hydroxylated monoclinic ZrO2(-111), with 2.3 terminal OH, 2.3 bridging OH and 2.3 H2O per nm², etch step HCl(g) → Cl (on 1 Zr) + H (on 1 O) (HCl splitting its H-Cl bond, starting over Zr and O), 1.33 nm² cell by r²SCAN+rVV10 (remark: charges from the smooth valence density) → net Bader charge on the atoms originating from the gas, with the products adsorbed -0.06 e
α-cristobalite SiO2(101) with 4.9 × 10¹⁴ NH2 cm⁻², etch step (*O)3SiF + H2O(g) → (*O)2SiF(OH) + *OH (H2O breaking the Si-O back bond), supercell cross-section 1.63 nm² by r²SCAN+rVV10 (remark: the surface is metastable, as it has a lower form; charges from the smooth valence density) → summed Bader partial charge of the atoms supplied by the gas (transition state) -0.12 e, net Bader charge on the atoms originating from the gas, with the products adsorbed -0.14 e
pristine (10-10) facet of AlN, reaction B(C2H5)3(g) → B(C2H5)2* + C2H5* (dissociative adsorption; B(C2H5)2 goes to the N atom and C2H5 to the Al atom) at two top atoms that face each other across a trough (bare Al and bare N), slab area 1.23 nm² per cell by r²SCAN+rVV10 (remark: charges from the smooth valence density) → total Bader charge of the incoming gas-phase atoms at the transition state -0.18 e, net Bader charge on the gas-derived atoms with the products adsorbed -0.17 e
bare hexagonal La2O3(0001), etch step Br2(g) → Br and Br, at the surface (Br2 breaking its Br-Br bond), supercell cross-section 1.20 nm² by r²SCAN+rVV10 (remark: charges from the smooth valence density) → net Bader charge on the atoms originating from the gas, with the products adsorbed -0.52 e
pristine (110) facet of InP, reaction AsH2C(CH3)3(g) → AsHC(CH3)3* + H* (dissociative adsorption; AsHC(CH3)3 goes to the In atom and H to the P atom) at two top atoms that face each other across a trough (bare In and bare P), slab area 1.47 nm² per cell by r²SCAN+rVV10 (remark: charges from the smooth valence density) → total Bader charge of the incoming gas-phase atoms at the transition state -0.09 e, net Bader charge on the gas-derived atoms with the products adsorbed -0.65 e
NH2/NH-terminated β-Si3N4(0001) (6.0 NH2/nm², 6.0 NH/nm²), etch step (*N)2SiF2 + PF5(g) → (*N)SiF3 + *N(PF4) (PF5 breaking the Si-N back bond; once the site has reacted with 1 HF; the site also has a dative bond to *NH2), supercell cross-section 1.50 nm² by r²SCAN+rVV10 (remark: charges from the smooth valence density) → total Bader charge of the atoms that came from the gas (after the step, with any gaseous product gone) -0.36 e
(2×1)-reconstructed diamond(100) surface, each dimer carbon bonded to a single H, etch step (*C)2(*CH)CH + HF(g) → (*C)(*CH)CHF + *CH (HF breaking the C-C back bond), supercell cross-section 1.01 nm² by r²SCAN+rVV10 (remark: charges from the smooth valence density) → summed Bader partial charge of the atoms supplied by the gas (transition state) -0.57 e, net Bader charge on the atoms originating from the gas, with the products adsorbed -0.68 e